{"formula": "CaWO4", "sg": "I41/a", "case": "-2% [001] uniaxial strain", "xc": "optB88-vdW", "strain energy [meV/atom]": 1.875, "uniaxial tensile stress (negative in compression) [GPa]": -2.294}
{"formula": "Li2MgZnN2", "sg": "R3m", "xc": "DFT (r2SCAN)", "E_f [eV/atom]": -0.6}
{"formula": "Mg2GeO4", "sg": "Imma", "xc": "hybrid DFT (HSE06)", "computed bandgap energy [eV]": 5.0, "experiment": "Mg2GeO4 (spinel, Fd-3m): optical gap 5.1 eV (film, spectroscopic ellipsometry)"}
{"formula": "Sc4In2AsTe", "sg": "Cmmm", "xc": "SG4", "volume [Å3/atom]": 23}
{"formula": "ordered In0.75Al0.25Sb0.75As0.25", "sg": "Cm", "case": "-1.5% [100] uniaxial strain", "xc": "DFT (r2SCAN)", "unit-cell edge length a [Å]": 8.827, "b [Å]": 8.984, "unit-cell edge length c [Å]": 7.738, "ρ [g cm⁻³]": 5.332, "mean distance to the closest neighbouring atom [Å]": 2.622, "shortest As–X distance (X in the first shell) [Å]": 2.477}
{"formula": "BaYZn2Ge2", "sg": "P-3m1", "case": "on the lattice of BaCaZn2Ge2", "xc": "DFT-PBEsol", "mean density of states in a window of roughly ±0.2 eV centred on E_F [states/eV per atom]": 0.659, "free-carrier plasma energy averaged over all directions [eV]": 3.201, "ab-plane unscreened plasma frequency [eV]": 3.722, "ρ × λ (directional average) [10⁻¹⁶ Ω m²]": 19.06, "bulk resistivity × MFP, basal plane [10⁻¹⁶ Ω m²]": 14.35}
{"formula": "TiPt2SSe5", "sg": "P3m1", "xc": "vdW-DF3-opt1", "mean density of states in a window of roughly ±0.2 eV centred on E_F [states/eV per atom]": 0.231}
{"formula": "SrYLiSe3", "sg": "Cmcm", "xc": "DFT-PBEsol", "direction-averaged hole mass m_h (harmonic mean) [mₑ]": 0.477}
{"formula": "LiHgBiF6", "sg": "P3", "xc": "AM05", "mean high-frequency relative permittivity": 3.408, "static refractive index n(0) averaged over directions": 1.846, "birefringence n_∥ − n_⊥ relative to the optic axis": 0.048}
{"formula": "NiPd3Si8", "sg": "Pm-3m", "xc": "r2SCAN+rVV10", "computed bandgap energy [eV]": 0.0}
{"formula": "2H-AlP", "case": "-0.8% isotropic strain within the (0001) plane", "xc": "PET-OMat-S (machine-learned potential)", "volume [Å3/atom]": 21}
{"formula": "ScHfIrPd", "sg": "F-43m", "xc": "DFT (r2SCAN)", "E_f [eV/atom]": -1.0}